Computed values

| crystal | symmetry | case | functional | result |
|---|---|---|---|---|
| zinc-blende SiGe | F-43m, no. 216 | - | PET-MAD-S 1.6 (machine-learned potential) | polycrystalline shear modulus in the Voigt-Reuss-Hill approximation 47.43 GPa; polycrystalline Young's modulus (Hill) 118.3 GPa; ΔE (vs. R3 phase) -216.6 meV/atom; Hill-averaged Poisson ratio 0.247; Vickers hardness predicted by an empirical model 7.161 GPa; longitudinal acoustic velocity (polycrystalline average) 6.013 km s⁻¹ |
| IrPt | R-3m, no. 166 | (10-10) biaxial strain, ε = -1.5% | MACE-MPA-0 (machine-learned potential) | minimum optical phonon frequency ω_min at the Γ point (imaginary modes negative) 93.95 cm^-1 |
| thortveitite-type Mg2As2O7 | - | (010) biaxial strain, ε = -3% | DFT (PBE) | minimum optical phonon frequency ω_min at the Γ point (imaginary modes negative) -106.2 cm^-1 |
| Hf2W5N7 | C2/m, no. 12 | - | PET-OMAD-S (machine-learned potential) | polycrystalline shear modulus in the Voigt-Reuss-Hill approximation 109.1 GPa; polycrystalline Young's modulus (Hill) 292.5 GPa |